| Crystal | Symmetry | Method | Remark | Average electron effective mass [m_0] |
|---|---|---|---|---|
| HgGaAlSeTe3 | P1 | r2SCAN | doubtful | 0.16 |
| Cs4AuI2Cl | P2/m | MGGAC | doubtful | 0.90 |
| Na3CuCl4 | I-42m | mBEEF | - | 0.46 |
| BaCaAg2As2 | P-3m1 | HSE06 | - | 0.05 |
| Rb3AuC4N4 | R3c | HSE06 | doubtful: the cell isn't fully relaxed | 1.38 |
| Ga3InAsSb2P | Pm | HSEsol | doubtful: the cell isn't fully relaxed | 0.06 |
| ordered Ge0.7Si0.3 | R3m | MVS | - | 0.26 |
| Cu2CrScO4 | C2/m | PBEsol | doubtful | 1.16 |